Simulation summary

formula  space group  system  theory  remark  result  measured
Pb$_7$Sn$_3$  C2/m  -  PET-OMat-S (machine-learned potential)  -  wavenumber of the lowest-lying optical phonon at the Brillouin zone centre (negative if imaginary) 23.47 1/cm  -
Rb2K3AuO2Te  Pmm2  on the lattice of Rb2K3AgO2Te  r2SCAN+D4  -  orientationally averaged electronic relative permittivity ε$_r$,∞ 3.169; direction-averaged n(0) 1.780  -
Sn2S3  P-3m1  -  DFT-HSE06  doubtful: it includes the strain energy of another functional's geometry  E$_{form}$ -0.30 eV atom⁻¹  Sn2S3 (Pnma): formation enthalpy = -63 kcal/mol (298 K)
MnO$_6$Pd$_2$Pt  Cmmm  under biaxial strain of +0.75% in the (001) plane  WC  -  total magnetic moment per atom 0.42 μ_B/atom  -